Calculated properties

[r2SCAN] amorphous form of In2O3, O atom (bonded to 4 In; 3.86 Å from the defect) at interstitial H (charge +1; as a hydroxyl; nearest metals In at 2.4 Å, In at 2.4 Å, In at 2.5 Å, In at 2.7 Å and In at 3.5 Å) (remark: not checked against measurements; a learned potential made the glass; the structure isn't a minimum in HSE06; without the cell's charged background, about 0.2 eV higher per unit of positive charge; with the core hole its sign may differ): O 1s BE shift (initial state only) vs. mean O BE of the defect-free film = 0.12 eV, O 1s binding energy shift in the initial-state approximation, relative to the same atom without the defect = 0.26 eV
[r²SCAN+rVV10] bilayer of CdI2-type ZnBr2 on ZrS2 with parallel layers in AbC/BcA stacking, anion positions in capital letters, lowest plane first, strained to remove the lattice mismatch (remark: not checked against measurements): E − E(AbC AbC) = 9.14 meV per unit cell, vdW gap d_vdW (atomic plane to atomic plane) = 3.215 Å, electrostatic potential of the top vacuum region relative to the bottom one = 55.9 mV, ω_shear (rigid layers) = 13.4 cm-1, rigid-layer LBM frequency = 33.0 cm-1, transferred electron density Δn (bottom layer → top layer) = -1.65 ×10¹² cm⁻²
[spin-polarized r²SCAN+rVV10 on geometries relaxed without spin] tetragonal PbTiO3 (001) (space group P4mm) grown on SrO-terminated SrRuO3(001) and capped by SrO-terminated SrMoO3(001), in short circuit, 17 cation planes thick, ending in TiO2, cubic perovskite SrRuO3 and cubic perovskite SrMoO3 strained to fit the film, abrupt single-domain model, polarized away from the top interface (remark: the same calculation in HSE06 missed its lab check; carriers spilled into the film in r2SCAN+rVV10, so barriers and fields reflect a pinned band edge, not the interface): electron injection barrier at the electrode from which the polarization points away = 0.86 eV, electron Schottky barrier height with polarization pointing toward the interface = -0.41 eV, hole injection barrier at the electrode from which the polarization points away = 1.12 eV, Φp (P pointing toward the interface) = 2.39 eV
[rev-vdW-DF2] Rh(C2H4)2* → Rh(C2H4)* + C2H4* on Rh(100) (remark: this method missed its lab check): energy barrier for the surface reaction from the adsorbed initial state = 0.25 eV
[r2SCAN] amorphous form of Ga2O3, Ga atom (bonded to 5 O at 1.87 to 2.08 Å), melt-quench model no. 8, without defects (remark: such values missed their lab check; a learned potential made the glass): ⁷¹Ga quadrupole coupling C_Q (eQV_zz/h) = 29.7 MHz, asymmetry ηQ of the quadrupole coupling tensor = 0.88
[rev-vdW-DF2] SiH2CH3 on CH2CHCH2-precovered (2.9 nm⁻²) Ni-terminated δ-Ni2Si(100), b<a<c, surface cell area 1.05 nm² (remark: the layer rearranges into a higher form than its reference, and a lower one may exist): net charge of the adsorbed species by Bader analysis = 0.12 e, adsorption-induced work function change = -0.08 eV, largest harmonic frequency of the adsorbed species = 3055 cm-1
[RPBE//rev-vdW-DF2] reaction O2* → 2 O* on Al/Cu-terminated θ-CuAl2(101) (remark: not checked against measurements): reaction energy with each species adsorbed separately = -4.46 eV
[LAK on r²SCAN geometries] ZnTe (F-43m) with Na replacing 1.56% of the Zn atoms (2.8×10²⁰ cm⁻³), ordered doping with neutral centers, lattice parameters constrained to undoped r2SCAN+rVV10 values, excluding spin-orbit coupling (remark: the same calculation in HSE06 missed its lab check): Moss–Burstein shift from rigid-band doping of the pure host to the same hole concentration = 0.192 eV, rigid-band optical mass of the undoped host at the same hole density = 0.517 m_0, ħω_p (unscreened, undoped host in the RBA, equal hole density) = 0.861 eV
[HSE06] HZO (Pc), N atom occupying an O lattice site adjacent to an Al atom occupying a Hf lattice site (N(O)–Al(Hf)), polar orthorhombic phase, Hf and Zr in alternate (001) planes, charge -1, spin 1/2, on the O site with 2 Hf and 1 Zr at a mean 2.11 Å, about C1 symmetry, nucleus: Al with 5 O at 1.91 to 2.06 Å and 1 N at 1.97 Å, part of the defect, 1.97 Å from the atom with the most spin (remark: this charge is never the stable one; the isotropic part lacks core polarization): ²⁷Al isotropic hyperfine coupling constant = -36.4 MHz, ²⁷Al anisotropic hyperfine constant b (A∥ = a + 2b) = 0.89 MHz
[DD-r²SCAN] HfO2 (Pca21), C on O's site, on the O site with 3 Hf neighbours at a mean 2.10 Å, net spin 1 μB at charge +1 and 0 μB at charge 0, in a metastable form at charge +1 (remark: such values missed their lab check): Franck–Condon energy EFC in final charge state +1, from the ground-state geometry of initial charge state 0 = 1.20 eV, HR factor, q = +1, starting at the q = 0 geometry = 34, effective vibrational energy ħΩ of the charge +1 state along the +1/0 configuration coordinate = 30 meV, Franck–Condon energy EFC in final charge state 0, from the ground-state geometry of initial charge state +1 = 1.14 eV, HR factor, q = 0, starting at the q = +1 geometry = 34, effective vibrational energy ħΩ of the charge 0 state along the +1/0 configuration coordinate = 28 meV
[binary-encounter-Bethe (BEB) theory on G0W0 levels//ωB97X-D3(BJ)] gaseous S2F10, name: disulfur decafluoride (remark: not checked against measurements): total electron-impact ionization cross section at 200 eV = 15.2 Å², total electron-impact ionization cross section at 500 eV = 10.2 Å², total electron-impact ionization cross section at 1000 eV = 6.56 Å²
[HSE06] aluminum nitride, N interstitial adjacent to a Hf atom occupying an Al lattice site (N(i)–Hf(Al)), charge +1, spin 1/2, about C1 symmetry, nucleus: N with 1 N at 1.34 Å, 2 Al at 1.86 to 1.93 Å and 1 Hf at 2.14 Å, part of the defect, 1.34 Å from the atom with the most spin: principal component of A(¹⁴N) with the smallest absolute value = -7.81 MHz, ¹⁴N HFC principal value Aii (second largest in magnitude) = -8.80 MHz, principal ¹⁴N hyperfine coupling constant of largest magnitude = 39.5 MHz, core polarisation term of the ¹⁴N isotropic HFCC = -15.3 MHz
[r²SCAN+rVV10] AsH3 adsorbed on bare wurtzite ZnO(10-10), coverage 0.75 per nm², intact (remark: not checked against measurements): Ead (negative values indicate attraction to the surface) = -0.88 eV
[r²SCAN + T-matrix and Boltzmann transport] cubic diamond (carbon), substitutional Bi dopant (Bi(C)), charge 0, 1 unpaired e⁻, defect conc. 1E20/cm³ (remark: this method missed its lab check; leaves out scattering by the defect's spin or reorientation): κL (300 K, boundary MFP 20 nm) = 59.7 W/(m·K), κL (300 K, boundary MFP 100 nm) = 152 W/(m·K), κL (300 K, boundary MFP 1000 nm) = 259 W/(m·K)
[ωB97M-V//ωB97X-D3(BJ)] gas-phase dissociative ionization e⁻ + AsMe2(NEtMe) → AsMe2 + NEtMe⁺ (rearranged) + 2 e⁻ (remark: not checked against measurements): thermodynamic energy threshold E_thr at 0 K = 7.57 eV
[PBEsol] Os/GaN(10-10) (single adatom, bare surface) (remark: the same calculation in r2SCAN+rVV10 missed its lab check on barriers; the adatom is metastable, as it's lower once it enters or rearranges the surface; it may sink or react before it hops; assumes that the spin changes freely along the path; functionals disagree on its spin): minimum activation energy for surface diffusion by hopping = 0.798 eV, surface migration energy by the hopping mechanism, second easiest direction = 2.305 eV
[r2SCAN] indium zinc oxide (amorphous, 1 In per 2 Zn), In atom (bonded to 5 O; to 4 O without the defect; 3.46 Å from the defect) at interstitial H (charge +1; as a hydroxyl; nearest metals Zn at 2.3 Å, Zn at 2.4 Å, Zn at 2.5 Å, In at 2.6 Å and Zn at 2.7 Å) (remark: such values missed their lab check, which had only other elements; a learned potential made the glass; includes a lasting rearrangement of the glass): ¹¹⁵In C_Q = -299 MHz, asymmetry ηQ of the quadrupole coupling tensor = 0.54
[ωB97M-V/C-PCM//B3LYP-D4] solution-phase Si-Si bond oxidation of Si(SiH3)(OH)2-SiH3 (Si cluster model, oxidizer: Cl2, solvent: water), oxidation in a single elementary step, 1 molar etchant, 3 more waters included explicitly (remark: this method missed its lab check; the change with temperature is unreliable): lg(k/s⁻¹) per bond from Eyring theory at 80 °C and c(etchant) = 1 mol/L = 0.6
[r2SCAN] ceria (CeO2) (Fm-3m), interstitial Ni (remark: a lower state may be missing; this charge state isn't settled): on-site magnetic moment of Ni in the +2 charge state, integrated over the PAW sphere = 1.49 μB, on-site magnetic moment of Ni in the +1 charge state, integrated over the PAW sphere = 0.87 μB
[r2SCAN] a-In–Ga–Zn–O with cation ratio In:Ga:Zn = 1:4:1, O atom (bonded to 3 Ga; to 4 Ga without the defect; 3.81 Å from the defect) at an O vacancy holding two H (charge 0; as two H on metals; the missing O was bonded to 2 Ga and 1 Zn; nearest metals Ga at 1.8 Å, Ga at 2.4 Å, Zn at 2.6 Å, Ga at 3.0 Å and Ga at 3.6 Å) (remark: such values missed their lab check; a learned potential made the glass; includes a lasting rearrangement of the glass): C_Q (e²qQ/h) of ¹⁷O = 5.32 MHz, asymmetry ηQ of the quadrupole coupling tensor = 0.21
[rev-vdW-DF2] SiMe3Cl adsorbed on TiN(111), with a full layer of F in the places of the next N, coverage 1.08 per nm², reacted: split into SiC3H9F (with F from the surface, unbound) and Cl (on Ti), 1 Si-Cl bond opened (remark: not checked against measurements; an idealized termination; other products may be lower): energy change on reactive adsorption of the gas-phase molecule (negative if exothermic) = -0.79 eV
[PBEsol ΔSCF on r²SCAN+rVV10 geometries] bare Ir(111), F atom (in F5W; bonded to W; F-W 1.89 Å) of the adsorbed product of the step WF6 → WF5* + F*, coverage 0.98 per nm² (remark: not checked against measurements; the product may have lower forms; a charge-transfer final state, so the main line may lie higher): F 1s binding energy shift relative to F bonded to W in gas-phase WF6 (work function of the adsorbate-free surface added) = -4.40 eV
[r2SCAN] zinc-blende CdTe (F-43m), As on Te's site next to In on Cd's site, charge 0, atom: In with 1 As at 2.59 Å and 3 Te at 2.87 Å, part of the defect: ground-state q_Bader(In) = 0.81 e
[DD-PBE0 on HSE06 geometries] gallium phosphide, P vacancy adjacent to a Si atom occupying a Ga lattice site (V(P)–Si(Ga)), charge +1, spin 1/2, about Cs symmetry, nucleus: Si with 3 P at 2.29 Å, part of the defect and with the most spin (remark: this charge is never the stable one; the isotropic part lacks core polarization): isotropic hyperfine constant a(²⁹Si) = -579 MHz, b(²⁹Si) (A∥ = a + 2b) = -35.4 MHz
[a collision-limit estimate on PBE0-D3(BJ)] gas-phase reaction LaCp2Br → LaCp2 + Br (remark: not checked against measurements): upper-limit estimate of log10(k∞ / s⁻¹) at T = 200 °C = -33.7, upper-limit estimate of log10(k∞ / s⁻¹) at T = 300 °C = -24.9, upper-limit estimate of log10(k∞ / s⁻¹) at T = 400 °C = -18.6
[ωB97M-V//ωB97X-D3(BJ)] gas-phase dissociation Ru(CO)3(NCMe)⁻ (rearranged) → Ru(CO)2(NCMe)⁻ + CO, NCMe: acetonitrile (remark: not checked against measurements; the ion may have a lower form): dissociation energy (T = 0 K) = 1.04 eV
[r²SCAN+rVV10] dimerized Si(100) (2×1) fully covered by NH2/H pairs, one per dimer, with the NH2 groups in line along one side of the row, Al atom (bonded to 3 C, and to N of the surface) of intact adsorbed AlMe3, surface coverage 0.85 nm⁻²: shortest Al-C bond distance = 1.98 Å, longest Al-C bond distance = 1.99 Å, interatomic distance of the Al-N bond (adsorbate to substrate) = 2.04 Å, height above the topmost non-hydrogen atom of the adsorbate-free surface = 1.6 Å
[r²SCAN+rVV10//rev-vdW-DF2] elementary step *WF6 + *AlH3 → *WF5 + *AlH3F on the W(110) surface (remark: this method puts whole depositions too far uphill; an adsorbed state has a lower form, perhaps behind a barrier): reaction energy with each species adsorbed separately = -3.14 eV
[r²SCAN+rVV10] α-quartz SiO2(0001) with 9.7 geminal silanols per nm², etch step (*O)SiF3 + H(g) → *OH + SiF3(g) (H• breaking the last Si-O back bond, from the O side; once the site has reacted with 1 HF), 1.44 nm² cell: length of the new oxygen–hydrogen bond in the reaction product = 0.98 Å
[HSE06 ΔSCF on r²SCAN geometries] amorphous Ga-Zn oxide (Ga:Zn = 2:1), Zn atom (with a share of the trapped electrons; neighbours O at 2.06, 2.09 and 2.10 Å; nearest metal Ga at 2.41 Å; 1.31 Å from the defect) at an O vacancy (charge 0; the missing O was bonded to 2 Ga and 1 Zn; nearest metals Zn at 1.3 Å, Ga at 1.6 Å, Ga at 2.8 Å, Ga at 3.2 Å and Ga at 3.5 Å) (remark: not checked against measurements; a learned potential made the glass; includes a lasting rearrangement of the glass): ΔEB(Zn 2p) with respect to the pristine-film Zn average = 0.59 eV
[PBE0-D3(BJ) on r²SCAN+rVV10 geometries] amorphous GeSe network, one N2 molecule, at one cell's bottleneck, in a ring of 8 Ge and 7 Se atoms, centred 2.31 Å from the nearest atom of the undisturbed glass, closest contact N to Ge 2.74 Å (remark: not checked against measurements; a learned potential made the glass; bonds of the glass change; a lower path may be missing): permeation barrier (highest point on the lowest-barrier path through the glass, relative to the free gas) = 1.92 eV, bottleneck energy of the easiest diffusion path through the glass, relative to the most stable site = 1.73 eV
[LAK on r²SCAN geometries] amorphous In-Zn oxide (In:Zn = 1:1), O atom (bonded to 2 In and 2 Zn; 3.05 Å from the defect) at an O vacancy (charge 0; the missing O was bonded to 3 In and 1 Zn; nearest metals Zn at 1.6 Å, In at 2.0 Å, In at 2.0 Å, In at 2.9 Å and In at 3.1 Å) (remark: such values missed their lab check; a learned potential made the glass): C_Q (e²qQ/h) of ¹⁷O = -3.01 MHz